{"compound": "OH-terminated m-ZrO2(-111) (4.5 bridging OH nm⁻²)", "system": "C atom (in CH3S; bonded to 3 H and S) of reacted MeSH (split into CH3S (on Zr) and H (on O)), θ = 0.75 nm⁻²", "method": "r2SCAN ΔSCF on r2SCAN+rVV10 geometries", "remark": "not checked against measurements; other products may be lower", "core-level C 1s binding-energy shift (relative to C bonded to 3 H and S in gaseous MeSH) [eV]": -2.14, "initial-state part of the C 1s shift (relative to C bonded to 3 H and S in gaseous MeSH) [eV]": -0.61, "final-state (screening) part of the C 1s shift (relative to C bonded to 3 H and S in gaseous MeSH) [eV]": -1.53}
{"compound": "restructured clean m-HfO2(001) after adsorption of 8.5 HCl molecules per nm²", "system": "1.05 nm² supercell", "method": "r2SCAN+rVV10", "remark": "a rebuilt layer, which a real surface needn't reach; from a provisional projection", "ICOHP(Cl-Hf), mean for added Cl bonded to 1 Hf [eV]": -4.03, "avg. Cl-Hf bond order from ICOBI, added Cl on 1 Hf": 0.64}
{"compound": "the reaction RhH(PF3)4(g) + 9/2 O3(g) → Rh(s) + 4 POF3(g) + 9/2 O2(g) + 1/2 H2O(g)", "method": "ωB97M(2) with measured sublimation enthalpies", "remark": "the same calculation in ωB97M-V missed its lab check", "298 K reaction enthalpy [eV]": -19.28}
{"compound": "amorphous InGaZnO4 of low density (4.75 g/cm³)", "system": "O atom (bonded to 2 In and 1 Ga; 3.24 Å from the defect) at interstitial H (charge -1; as a hydroxyl; nearest metals Zn at 2.6 Å, In at 2.7 Å, Ga at 2.7 Å, Zn at 2.8 Å and Ga at 2.9 Å)", "method": "DFT (r2SCAN)", "remark": "such values missed their lab check; a learned potential made the glass; metals trap two of the electrons, and in HSE06 such forms are almost never as stable as charge +1; includes a lasting rearrangement of the glass", "C_Q (e²qQ/h) of ¹⁷O [MHz]": 4.58, "asymmetry ηQ of the quadrupole coupling tensor": 0.62}
{"compound": "layered hexagonal (held flat) GaN with Mg on 4.17% of the cation sites and O on 4.17% of the anion sites", "system": "stress-free, one quasi-random Ga46Mg2N46O2 cell", "method": "DFT (r2SCAN)", "remark": "not checked against measurements", "a-axis length [Å]": 3.311, "c-axis length [Å]": 4.723}
{"compound": "gas-phase ZrF(OH)2 fragmenting into Zr(OH)2 and atomic fluorine", "method": "ωB97M-V//ωB97X-D3(BJ)", "remark": "not checked against measurements; a ground state's spin is unsure", "bond dissociation energy at 0 K [eV]": 7.01}
{"compound": "the reaction cyclo[C(CC)CHCH(O)CHCHCH]* + O* → cyclo[C(CC)CCH(O)CHCHCH]* + OH* on Mo(111)", "method": "harmonic transition-state theory on r2SCAN+rVV10//rev-vdW-DF2", "remark": "the same calculation in rev-vdW-DF2 missed its lab check on barriers", "log10(kf/s⁻¹) at 200 °C, per site at unit coverages": -3.8, "log10(kf/s⁻¹) at 300 °C, per site at unit coverages": -0.9, "log10(kf/s⁻¹) at 400 °C, per site at unit coverages": 1.2, "log10(k_rev/s⁻¹) at 300 °C, per site at unit coverages": 1.4}
{"compound": "gas-phase ion-pair formation e⁻ + GaF3(PMe3) → GaF3⁻ + PMe3⁺ + e⁻", "method": "B2GP-PLYP-D3(BJ)//ωB97X-D3(BJ)", "remark": "not checked against measurements", "thermochemical reaction threshold ΔE(0 K) [eV]": 7.63}
{"compound": "amorphous In-Ga-Zn oxide (In:Ga:Zn = 3:1:2)", "system": "Zn atom (neighbours O at 1.91, 1.92, 1.96 and 2.02 Å; nearest metal In at 3.08 Å), defect-free, quenched sample 5", "method": "DFT (r2SCAN)", "remark": "not checked against measurements; a learned potential made the glass", "initial-state Zn 1s binding energy relative to the average for zinc in the defect-free film [eV]": -0.20}
{"compound": "perovskite (SrTiO3)_4 containing 1 Ti-site Ga and 1 O-site F", "system": "lowest-energy ordering sampled, stress-free Pm structure", "method": "r2SCAN+rVV10", "remark": "not checked against measurements", "O weight at the valence band maximum (VBM)": 0.98, "normalized projection of the CBM onto Ti atoms": 0.93}
{"compound": "amorphous Ga-Zn oxide (Ga:Zn = 1:2)", "system": "Zn atom (bonded to 4 O; 3.31 Å from the defect) at an O vacancy (charge 0; the missing O was bonded to 2 Ga and 2 Zn; nearest metals Ga at 1.6 Å, Ga at 1.7 Å, Zn at 2.6 Å, Zn at 2.8 Å and Zn at 3.3 Å)", "method": "DFT (r2SCAN)", "remark": "not checked against measurements; a learned potential made the glass; includes a lasting rearrangement of the glass; with the core hole its sign may differ", "initial-state Zn 1s binding energy relative to the average for zinc in the defect-free film [eV]": -0.02, "initial-state chemical shift of the Zn 1s XPS binding energy from the same atom's defect-free value [eV]": -0.05}
{"compound": "SiH2(NHtBu)2 adsorbed on hydroxylated α-Al2O3(0001), with 15.3 bridging OH per nm²", "system": "non-dissociative adsorption, θ = 0.73 nm⁻²", "method": "HSE06-D3//r2SCAN+rVV10", "remark": "not checked against measurements", "adsorption energy (negative if bound) [eV]": -1.13}
{"compound": "reaction Ta(HN(CH3)2)(N(CH3)2)N* → Ta(N(CH3)2)N* + HN(CH3)2* on N-terminated ε-TaN(10-11)", "method": "r2SCAN+rVV10//rev-vdW-DF2", "remark": "the same calculation in rev-vdW-DF2 missed its lab check", "activation energy from the adsorbed reactant [eV]": 1.33}
{"compound": "clean RuAl(110) surface", "system": "surface Ru atom (bonded to 6 Al and 4 Ru, and to Cl of the adsorbate; level with the adsorbate-free surface's top heavy atom; one of 4 alike) beside reacted SiMeCl3 (split into CH3Si (on Al and Ru) and 3 × Cl (on Al and Ru)), θ = 1.00 nm⁻²", "method": "RPBE ΔSCF on r2SCAN+rVV10 geometries", "remark": "its lab check passed, but had no case like this; other products may be lower", "Ru 3d5/2 binding energy shift relative to the substrate peak [eV]": -0.09}
{"compound": "gas-phase reaction [GeI2]2 → 2 GeI2", "method": "PBE0-D3(BJ)", "remark": "not checked against measurements", "dissociation enthalpy at 298 K [kJ/mol]": 100.9, "entropy of reaction at 298 K and 1 bar [J/(mol K)]": 178}
{"compound": "gallium(III) arsenide (GaAs)", "space_group": "No. 216", "system": "(111) intrinsic stacking fault, biaxially stretched by 2% in the plane, recurring with a period of 45 Å", "method": "DFT (r2SCAN)", "remark": "not checked against measurements", "calculated energy gap Eg of the pristine crystal (no fault) [eV]": 0.582}